Simulation summary

Q: What does r2SCAN on r2SCAN+rVV10 geometries give for a surface Zr atom (bonded to 6 O and H, and to C of the adsorbate; 1.5 Å below the adsorbate-free surface's top heavy atom) beside intact adsorbed Zr(NEtMe)4 on pristine (-111) facet of m-ZrO<sub>2</sub> (surface coverage 0.75 nm⁻²)?
A: The Zr Bader charge (ground state) is 2.61 e.

Task: estimate the r2SCAN ΔSCF result for a pair made of the aluminum vacancy and aluminum-site zirconium (V<sub>Al</sub>–Zr<sub>Al</sub>) in 2H-aluminum nitride (charge -2, atom: Zr with 5 N at 1.93 to 2.48 Å, part of the defect) (remark: such values missed their lab check, which had only other elements).
Answer: ΔE<sub>B</sub>(Zr 3d) relative to Zr_Al (q = +1) -1.81 eV, Zr 3d initial-state CLS vs. Zr_Al (q = +1) -1.74 eV and final-state relaxation contribution to the Zr 3d BE shift (reference: Zr on the Al sublattice at charge +1) -0.07 eV

Q: What does r2SCAN+rVV10 on rev-vdW-DF2 geometries give for an ordered monolayer of the carboxylic acid C19H38O2 (R-COOH → RCOO* + ½ H2, R = octadecyl) on bare W(110) (remark: not checked against measurements; a small difference, which magnifies errors; at one density or more, a carboxylate has bent over, and binds through its carbon too)?
A: The ΔE per added molecule (4.04 → 4.72 molecules/nm², ΔE < 0 favorable) is -4.4 eV.

Task: estimate the r2SCAN molecular dynamics result for the Ga knock-on in gallium antimonide (F-43m) (PKA coordinated by 4 Sb, 144-atom supercell, 0 K, recoil direction [-1 -0.72 0.65], 11° from the direction to a bonded neighbor, impact parameter 0.5 Å with the Sb atom 2.6 Å ahead) (remark: not checked against measurements; the pseudopotentials are a few % off in the closest collision; from the kinematics of one head-on collision with a free atom).
Answer: E<sub>min</sub> of H ions to transfer E<sub>d</sub> (any surviving defect) 267 eV, E<sub>min</sub> of He ions to transfer E<sub>d</sub> (any surviving defect) 73.0 eV, E<sub>min</sub> of B ions to transfer E<sub>d</sub> (any surviving defect) 32.3 eV, E<sub>min</sub> of F ions to transfer E<sub>d</sub> (any surviving defect) 22.3 eV, E<sub>min</sub> of Ar ions to transfer E<sub>d</sub> (any surviving defect) 16.2 eV and E<sub>min</sub> of As ions to transfer E<sub>d</sub> (any surviving defect) 15.0 eV

Q: What does TASK give for extra O atom at an interstitial site near the amorphous HfO<sub>2</sub>/amorphous In<sub>2</sub>O<sub>3</sub> interface (1.7 Å into the amorphous HfO2 from interface 2, bonded to 2 In + 1 O at charge +2, bonded to 2 Hf + 1 In at charge -2) (remark: one site in one model; includes a wider rearrangement of the stack; the defect moves or rebonds away from this site; not converged with the cell's size; the same calculation in HSE06 missed its lab check)?
A: The 0/-2 CTL referenced to the VBM of amorphous In<sub>2</sub>O<sub>3</sub> is 1.05 eV.

Task: estimate the r2SCAN result for an O atom (neighbours Zn at 1.96 Å (which has 4 O), Zn at 1.99 Å (4 O), Zn at 1.99 Å (5 O), In at 2.19 Å (4 O); 2.51 Å from the defect) at an O vacancy with one H 2.9 Å away (charge -1; as H on metal; the missing O was bonded to 1 In and 3 Zn; the metals nearest to the vacant site are Zn at 1.5 Å, Zn at 1.6 Å, Zn at 1.9 Å, In at 2.7 Å and In at 2.9 Å) in a-InZnO (In:Zn = 1:2) (remark: such values missed their lab check; a learned potential made the glass; metals trap two of the electrons, and in HSE06 such forms are almost never as stable as charge +1).
Answer: ¹⁷O C_Q -2.49 MHz and EFG tensor asymmetry 0.53

Q: What does HSE06 give for an N atom (bonded to 2 Al at 1.83 to 1.84 Å and 2 Ga at 1.91 to 2.20 Å; 2.5 Å from the defect's centre; 1.5 Å into the Al0.25Ga0.75N from the interface at the N face (000-1) of Al0.25Ga0.75N) at an N vacancy (charge -1; 3.3 Å into the Al0.25Ga0.75N from the interface at the N face (000-1) of Al0.25Ga0.75N) in a stack of Si<sub>3</sub>N<sub>4</sub>/Al<sub>0.25</sub>Ga<sub>0.75</sub>N structure with polar interfaces (remark: one small model of the interface)?
A: The ground-state IAO charge of N is -1.02 e.

Q: What does HSE06 ΔSCF on r2SCAN geometries give for an In atom (with a share of the trapped electrons; neighbours O at 2.16, 2.30, 2.44, 2.47 and 2.56 Å; nearest metal Zn at 2.69 Å; 1.86 Å from the defect) at an O vacancy holding one H (charge -1; as H on metal; the missing O was bonded to 1 In and 2 Zn; nearest metals Zn at 1.8 Å, In at 1.9 Å, Zn at 1.9 Å, In at 3.1 Å and Ga at 3.5 Å) in In-Ga-Zn oxide (amorphous, 3:1:2 metal atomic ratio) (remark: not checked against measurements; a learned potential made the glass; it may ionize in a larger cell; metals trap two of the electrons, and in HSE06 such forms are almost never as stable as charge +1; without the cell's charged background, about 0.2 eV higher per unit of positive charge)?
A: The E<sub>B</sub>(In 3d) − ⟨E<sub>B</sub>(In 3d, defect-free film)⟩ is -0.50 eV.

Q: What does TASK give for an O vacancy with added 2 H near the interface of monoclinic HfO2(001) on amorphous SiO2 (0.2 Å into the monoclinic HfO2 from interface 1) (remark: one site in one model; shallow levels aren't counted; the passivant doesn't stay bonded at the defect; the defect moves or rebonds away from this site; a nearby site is lower; a lower state of another sort isn't counted; includes a wider rearrangement of the stack)?
A: The equilibrium defect charge state for E<sub>F</sub> at the monoclinic HfO<sub>2</sub> VBM is 4 e and the thermodynamically stable charge q with E<sub>F</sub> at E<sub>C</sub> of monoclinic HfO<sub>2</sub> is -2 e.

Task: estimate the DD-r2SCAN result for Mg on Hf's site next to a vacancy of O in HfZrO4 (Pc) (on the O site with 2 Hf + 2 Zr neighbours at a mean 2.19 Å, net spin 1 μB at charge -1 and 0 μB at charge -2, in a metastable form at charge -1) (remark: such values missed their lab check).
Answer: lattice relaxation energy in charge state -1, starting from the relaxed structure of charge state -2 0.95 eV, dimensionless Huang–Rhys coupling constant S for the defect relaxing in charge state -1 from its charge -2 geometry 25, effective phonon frequency ħΩ for charge state -1 in the -1/-2 configuration coordinate diagram 31 meV, lattice relaxation energy in charge state -2, starting from the relaxed structure of charge state -1 0.91 eV, dimensionless Huang–Rhys coupling constant S for the defect relaxing in charge state -2 from its charge -1 geometry 24 and effective phonon frequency ħΩ for charge state -2 in the -1/-2 configuration coordinate diagram 31 meV

Task: estimate the r2SCAN result for a Zn atom (bonded to 3 O; to 4 O without the defect; 2.53 Å from the defect) at an O vacancy with one H 3.4 Å away (charge -1; as H on metal; the missing O was bonded to 2 In, 1 Ga and 1 Zn; the metals nearest to the vacant site are In at 1.5 Å, In at 1.8 Å, In at 2.6 Å, In at 2.8 Å and Ga at 3.4 Å) in In-Ga-Zn oxide (amorphous, 2:3:1 metal atomic ratio) (remark: not checked against measurements; a learned potential made the glass; metals trap two of the electrons, and in HSE06 such forms are almost never as stable as charge +1; without the cell's charged background, about 0.2 eV higher per unit of positive charge; with the core hole its sign may differ).
Answer: Zn 1s binding energy shift in the initial-state approximation, relative to the Zn mean in the pristine film 0.47 eV and initial-state ΔBE(Zn 1s) vs. the same atom without the defect 0.19 eV

Task: estimate the ωB97M-V//ωB97X-D3(BJ) result for the exchange reaction BBr<sub>3</sub>(g) + SiH(CH<sub>3</sub>)<sub>3</sub>(g) → BHBr<sub>2</sub>(g) + SiBr(CH<sub>3</sub>)<sub>3</sub>(g) (remark: not checked against measurements).
Answer: 298 K activation enthalpy for the singlet channel measured from the separated-reactant asymptote 39.7 kJ mol⁻¹